First-principles data

r2SCAN+U+rVV10 predicts that Ag2CrBr6 (P-1, no. 2) has a net moment of 0.22 μB per atom.

r2SCAN meta-GGA predicts that V2MnIr2CuAl2 (P-4m2, no. 115) has a net moment of 0.00 μB per atom.

r2SCAN+rVV10 gives Cs3PaPu3Se8 (R-3m, no. 166) a net moment of 1.07 μB per atom.

r2SCAN meta-GGA gives CaY2Ni9 (R3m) a net moment of 0.18 μB per atom.

r2SCAN+rVV10 predicts that Y3InO (P1, no. 1) has a net moment of 0.19 μB per atom.

r2SCAN meta-GGA predicts that Ac2MgRuO6 (Fm-3m, no. 225) has a net moment of 0.20 μB per atom.

r2SCAN meta-GGA gives Li2Sc2PaSe6 (C2/m, no. 12) a net moment of 0.09 μB per atom.

r2SCAN+rVV10 predicts that Sr3Ce2UAs6 (C2/m) has a net moment of 0.00 μB per atom.

r2SCAN+U gives NiTe2O5 (Pnma) a net moment of 0.00 μB per atom.

r2SCAN+U+rVV10 gives C4H16Mn2N2O14P2 (P21/c) a net moment of 0.00 μB per atom.

r2SCAN meta-GGA gives Sc3MnRu4 (P4/mmm) a net moment of 0.00 μB per atom.

r2SCAN meta-GGA predicts that potassium osmate (C2/m, no. 12) has a net moment of 0.00 μB per atom.

r2SCAN meta-GGA predicts that Cr4Rh4Ir5 (I4/m, no. 87) has a net moment of 0.00 μB per atom.

r2SCAN+U predicts that MnVO4 (Imma, no. 74) has a net moment of 0.00 μB per atom.

r2SCAN meta-GGA predicts that Cs2Cu2Si8O19 (P2_1/m, no. 11) has a net moment of 0.00 μB per atom.

r2SCAN+rVV10 predicts that K2IrBr4F2 (C2/m, no. 12) has a net moment of 0.00 μB per atom.

r2SCAN meta-GGA gives Pd2RhO4 (C2/m, no. 12) a net moment of 0.14 μB per atom.

r2SCAN+U+rVV10 predicts that K2CrI4 (I4/mmm) has a net moment of 0.57 μB per atom.

r2SCAN+U+rVV10 predicts that vanadium(III) bromide (C2/c, no. 15) has a net moment of 0.00 μB per atom.

r2SCAN meta-GGA gives NpTa3O10 (Fddd, no. 70) a net moment of 0.00 μB per atom.

r2SCAN meta-GGA gives Cu2MgO4 (Fd-3m, no. 227) a net moment of 0.57 μB per atom.

r2SCAN meta-GGA gives Co2AlGe (Fm-3m, no. 225) a net moment of 0.34 μB per atom.

r2SCAN meta-GGA predicts that Ti3MoRh (Cmcm, no. 63) has a net moment of 0.00 μB per atom.

r2SCAN meta-GGA predicts that Ba6NiAg2 (P2_1/c, no. 14) has a net moment of 0.07 μB per atom.

r2SCAN meta-GGA gives HfTi2Zn3 (P4/mmm) a net moment of 0.00 μB per atom.

r2SCAN+U predicts that GaMoO3 (C2/c) has a net moment of 0.00 μB per atom.

r2SCAN meta-GGA predicts that V2Ni8Pt (C2/m) has a net moment of 0.21 μB per atom.

r2SCAN meta-GGA gives Ti4Au3Zn2 (C2/m) a net moment of 0.00 μB per atom.

r2SCAN meta-GGA predicts that Sc2Mg3Co2 (Cmmm, no. 65) has a net moment of 0.00 μB per atom.

r2SCAN+U predicts that CrPaTaO6 (C2/c) has a net moment of 0.44 μB per atom.

r2SCAN+rVV10 gives Cs3Cd2PuBr9 (P-3m1, no. 164) a net moment of 0.00 μB per atom.

r2SCAN meta-GGA gives SrY2Ag (P4mm, no. 99) a net moment of 0.43 μB per atom.